Experiment gives AuAl2 (Fm-3m) a formation enthalpy of -30.2 kcal/mol, or -0.437 eV/atom (298 K). When purple gold (AuAl₂) is calculated with SevenNet-0 (machine-learned potential), the formation enthalpy is -0.45 eV per atom.